Computed values

MnHfSr₂O₆ in P4/mmm by DFT-PBEsol (remark: not the ground state) -> volume 12.4 A^3/atom
HfTi₃CP₃ in R3m, -4.5% uniaxial strain along [0001] by DFT-PBE -> volume 14.5 A^3/atom
Pt3CdO6 in Cmmm by MACE-MPA-0 (machine-learned potential) -> volume 12.2 A^3/atom
SnCu₂Ag in F4̄3m by DFT-PBEsol -> volume 15.5 A^3/atom
Co₂MoTiSi₂ in Pmc2₁, at 16 GPa by DFT-PBEsol -> volume 11.7 A^3/atom
TiBi₂PbO₆ in R32, at 6 GPa by CHGNet 0.3.0+D3(BJ) (machine-learned potential) -> volume 15.0 A^3/atom
Zn₂Sc₂CP₂ in P6̄m2 by DFT-PBE -> volume 17.1 A^3/atom
SnSi₅ in P3m1 by PET-MAD-S 1.6 (machine-learned potential) -> volume 22.4 A^3/atom